Simulation summary

KZnSiO5B (P65, no. 170), NM calculation / r2SCAN meta-GGA / volume: 18.2 Å³ per atom
Ta2Ga5Al (P-4m2) / r2SCAN+rVV10 / calculated band gap: 0.00 eV
Rb2MgZn2Si2H10 (C2/c), (111) surface / r2SCAN meta-GGA (remark: perhaps lowered by a distortion) / surface energy: 0.27 J/m²
Co2Mg3 (P4132, no. 213) / r2SCAN meta-GGA / largest atomic moment: 1.76 μB / magnetisation: 0.47 T / size of the spin polarisation at Fermi level: 23 % / lead of parallel spins over the best other order: 63.8 meV per magnetic atom
K3GaV2O8 (C2) / a learned potential, on a structure that the potential relaxed and DFT didn't / volume by a learned potential, on a structure that it relaxed and DFT didn't: 15.65 Å³ per atom / formation energy by a learned potential, on a structure that it relaxed and DFT didn't: -2.364 eV per atom / energy above rivals by a learned potential, on a structure that it relaxed and DFT didn't: 36 meV per atom
CuBe4AlO6 (R-3m) / r2SCAN+U / energy of formation: -2.82 eV per atom
InTlSeS (R3m, no. 160) / r2SCAN+rVV10 / volume: 25.2 Å³ per atom
GdCuAuGe24Si32P5 (P1) / r2SCAN meta-GGA / energy of formation: 0.01 eV per atom
MgAlSbSe (Pca21) / r2SCAN+rVV10 / bulk modulus: 52 GPa
ZnDyCsSe3 (Cmcm, no. 63) / r2SCAN meta-GGA / bulk modulus: 27 GPa
perovskite FeCeO3 / r2SCAN+U / density: 6.77 g/cm³ / energy above competing phases: 51 meV/atom [experiment: density = 6.827 g/cm³ (perovskite, from unit-cell volume)]
Al11KO16F2 (R-3m, no. 166), (0001) slab, alt. termination / r2SCAN meta-GGA (remark: may be polar) / surface energy: 0.69 J/m²
Ti2RuOs (Fm-3m) / r2SCAN meta-GGA / volume: 14.5 Å³ per atom
AlF3 (P21/m, no. 11) / r2SCAN meta-GGA / density: 2.59 g/cm³ / energy above competing phases: 31 meV/atom / cohesive energy: 5.40 eV/atom [experiment: AlF3 (R-3c): cohesive energy = 5.35 eV per atom (heats of formation); AlF3 (trigonal, R-3c): density = 3.1 g/cm³]
AlGe2AsO8 (Cmmm) / r2SCAN meta-GGA / shear modulus: 152 GPa / Young's modulus: 378 GPa
Rb4AsBr3 (P21, no. 4), (001) slab / r2SCAN+rVV10 / surface energy: 0.15 J/m²
Ti3Ga3La5O18 (C2/m, no. 12) / HSE06 hybrid DFT / calculated band gap: 4.87 eV
SnZn2SiP4 (I-4, no. 82), neutral Zn vacancy (V_Zn), Zn-rich limit / r2SCAN meta-GGA / defect formation energy: 3.45 eV
Rh3TlO6 (Cmmm, no. 65) / r2SCAN meta-GGA / volume: 11.6 Å³ per atom
SnCaTe2 (I41/amd, no. 141) / HSE06 hybrid DFT / calculated band gap: 1.09 eV
Be3Mo2Si (P4332, no. 212), (110) slab / r2SCAN meta-GGA / work function: 4.82 eV
Sn5O6 (Cc, no. 9), (100) slab / r2SCAN meta-GGA / surface energy: 0.04 J/m²
ordered Mg0.8Cd0.2Te (P3m1, no. 156) / HSE06 hybrid DFT / calculated band gap: 2.49 eV
NiSi2 (Fm-3m) / GGA-PBEsol / bulk modulus: 160 GPa